Calculated properties

| Crystal | Space group | System | Theory | Remark | Formation enthalpy [eV] |
|---|---|---|---|---|---|
| Hf2Pd9Bi | P4/mmm, no. 123 | neutral vacancy on the palladium sublattice (site 4 of 4), relative to the pure elements, supercell of 24 atoms | r2SCAN+SOC | doubtful: it includes the strain energy of another functional's geometry | 1.46 |
| YNbAsO | P4/nmm, no. 129 | neutral antisite yttrium on the niobium sublattice, relative to the pure elements, supercell of 32 atoms | MACE-MPA-0 (machine-learned potential) | - | 0.19 |